With PBEsol on r2SCAN+rVV10 geometries, we obtain for a vacuum-separated ZrO2 (101) slab containing 5 cation planes and constructed from the tetragonal structure (space group P42/nmc) (indices for (a, b, c) = (3.6, 3.6, 5.2) Å, 6 H2O(ads) per 45 Å² on each side) (remark: the same calculation in r2SCAN+rVV10 missed its lab check) a surface formation energy (mean of both faces, relative to the crystal and free H2O at 0 K) of -0.91 J/m² and a mean H2O uptake energy per molecule, relative to the adsorbate-free film (negative if downhill) of -0.992 eV.

With r2SCAN+rVV10, we obtain for a vacuum-separated HfO2 (011) slab containing 12 cation planes and constructed from the non-centrosymmetric orthorhombic structure (space group Pca2_1) (polar c axis, OH⁻ groups added to the positive face and H⁺ ions to the negative face, 1 of each per 37 Å² surface cell) (remark: not checked against measurements) a surface formation energy (mean of both faces, relative to the crystal and free H2O at 0 K) of 1.48 J/m², a relative energy ΔE taking the bulk m-phase (P21/c) and isolated H2O at 0 K as zero of 330.3 meV per cation, a total energy of the corresponding bulk phase relative to the bulk m-phase (P21/c) of 44.8 meV per cation and a H2O uptake energy of the bare film, normalised to the number of charge pairs placed on its faces (negative if favourable) of -4.283 eV.